Computed values

Formula  System  Functional  Remark  Result
InGaZnO4 in the amorphous phase  O atom (bonded to 1 In and 3 Zn at 1.90 to 2.18 Å), non-defective cell, melt-quench realization 8  LAK on r2SCAN geometries  such values missed their lab check; a learned potential made the glass  oxygen-17 quadrupolar coupling C_Q 0.57 MHz
Pca2₁ HfO2 with an uncompensated oxygen-vacancy concentration of 1.56% of the O sublattice  (001)-oriented film, +2% biaxial strain, Hf32O63 supercell  HSE06 on r2SCAN+rVV10 geometries  not checked against measurements  theoretical bandgap (counting any defect levels) 2.65 eV
stack of α-In2Se3 (fourfold side down), α-In2Se3 (fourfold side up) and α-In2Se3 (fourfold side down) (bottom to top) in AbBcA CbAaC BcCaB stacking  sites labeled bottom to top, uppercase for anions and lowercase for cations  rev-vdW-DF2  not checked against measurements  perpendicular separation of neighbouring atomic planes across the gap between layers 1 and 2 from the bottom 2.923 angstrom; perpendicular separation of neighbouring atomic planes across the gap between layers 2 and 3 from the bottom 3.031 angstrom
gas-phase dissociative electron attachment e⁻ + mmp → CH3OCH2C(CH3)2 + O⁻  parent molecule: 1-methoxy-2-methyl-2-propoxyl radical  PBE0-D3(BJ)//ωB97X-D3(BJ)  not checked against measurements  thermochemical threshold at 0 K 2.56 eV
elementary step SiCl2OC(CH3)(CHC(CH3)(O))* → SiClOC(CH3)(CHC(CH3)(O))* + Cl* over the Si-terminated NiSi2(111) slab  -  harmonic transition-state theory on optB88-vdW//rev-vdW-DF2  the same calculation in rev-vdW-DF2 missed its lab check on barriers  log10 of the forward rate coefficient in s⁻¹ at 200 °C 4.9; log10 of the forward rate coefficient in s⁻¹ at 300 °C 6.3; log10 of the forward rate coefficient in s⁻¹ at 400 °C 7.2; log10 of the reverse rate coefficient in s⁻¹ per surface site at 300 °C, for unit coverages of the reacting species 5.8
cubic GaSb  H_i, Δμi = 0 for all elements, relative to the elemental phases  rev-vdW-DF2 with HSE06 band edges  an unsure finite-size correction; not checked against measurements  formation energy ΔEf with the Fermi level at the center of the bandgap 1.24 eV; favoured charge state with the Fermi energy at the middle of the band gap -1 e
sinoite (Si2ON2)  Ag_Si, Δμi = 0 for all elements, relative to the elemental phases  HSE  not checked against measurements  formation energy in the -3 charge state with the Fermi level at the valence band maximum 20.29 eV
electron-attachment-induced fragmentation of vapor-phase WFCl into WCl⁻ and neutral F  -  B2GP-PLYP-D3(BJ)//ωB97X-D3(BJ)  not checked against measurements; a ground state's spin is unsure  thermochemical threshold at 0 K 4.60 eV